Computed values

Task: estimate the rVV10 result for ordered ZrTe$_{0.25}$S$_{1.75}$ (Cm).
Answer: ΔH$_{mix}$ relative to ZrTe$_2$ (P63mc) and ZrS$_2$ (P63mc) 6.553 meV per atom

Task: estimate the sX-LDA result for the (010) facet of ordered Cd$_{0.2}$Zn$_{0.8}$Te (Cm) (8.7-Å-thick slab).
Answer: theoretical E$_{gap}$ 2.3 eV

Task: estimate the vdW-DF-C09 result for Au$_5$Mg$_2$Pd$_5$ (C2/m).
Answer: electronic DOS in a window of about ±0.4 eV centered on the Fermi energy 0.381 states/eV per atom

Task: estimate the HSE03 result for a slab model of the (001) surface of AuCu$_8$Ni$_2$ (ca. 11 Å thick, in the ordered crystal's own setting, outermost Cu sites occupied by Pt).
Answer: electron work function 4.7 eV

Q: What does DFT (PBEsol) give for the (110) facet of CrMoTa$_4$ (P4/mmm) (11.2-Å-thick slab)?
A: The electronic DOS in a window of about ±0.2 eV centered on the Fermi energy is 0.948 states/eV per atom.

Task: estimate the HSE06 hybrid DFT result for magnesium boron nitride (P6$_3$/mmc).
Answer: theoretical maximum bandgap in the neighbourhood of the Fermi energy 2.508 eV and theoretical HOMO-LUMO gap 2.508 eV

Q: What does rev-vdW-DF2 give for an atomically thin sheet of ordered W$_{0.5}$Mo$_{0.5}$SSe (Pmc2$_1$) (number of layers: 2)?
A: The electron effective mass is 0.65 m₀.

Q: What does r2SCAN meta-GGA give for the (11-20) surface of Mg4Au3Cu (R-3m) (4.6 Å film)?
A: The average nearest-neighbour interatomic distance is 2.720 Å, the slab thickness d between the centres of the outermost atoms is 2.822 Å and the minimum nearest-neighbour distance is 2.697 Å.

Q: What does HSE06 hybrid DFT give for a slab model of the (001) surface of scandium monogermanide (approximately 10 Å thick, with Y on the outermost Sc sites)?
A: The theoretical E$_{gap}$ is 0.0 eV.

Task: estimate the SOGGA result for the (101) facet of Al$_2$CuSe$_4$ (I$\bar{4}$2m) (19.1-Å-thick slab).
Answer: electron work function 5.7 eV

Q: What does r2SCAN meta-GGA give for the point defect Rh$_\text{Ge}$ in A15 GeV$_3$ (1 of 8 replaced)?
A: The electronic DOS in a window of about ±0.4 eV centered on the Fermi energy is 1.056 states/eV per atom.

Task: estimate the DFT (PBEsol) result for the point defect Cu$_\text{Pd}$ (next to 3 Co and 9 Pd) in Co$_2$NiPd (P3m1) (Cu doping level: 25%).
Answer: degree of spin polarisation around E$_F$ -60.48 %, M$_{tot}$ per cell 16.58 μB and maximum local spin moment 1.818 μB

Q: What does DFT (PBEsol) give for the (10$\bar{1}$1) facet of BaCa$_2$P$_2$ (P$\bar{3}$m1) (7.2-Å-thick slab)?
A: The CBM depth below vacuum is 1.8 eV.

Q: What does rMS-RPBEl give for MgHgZn2S4 (R3m)?
A: The electron effective mass is 0.17 m₀.

Q: What does DFT (PBEsol) give for a slab model of the (101) surface of AlRh$_5$ (approximately 11 Å thick, {331} in cubic notation, with copper replacing the outermost rhodium)?
A: The electronic DOS in a window of about ±0.2 eV centered on the Fermi energy is 1.155 states/eV per atom.

Task: estimate the DFT (PBEsol) result for a neutral Sb-on-P antisite in Al5PSb4 (I-4) (40-atom cell, from the pure elements).
Answer: ΔE$_f$ 0.9 eV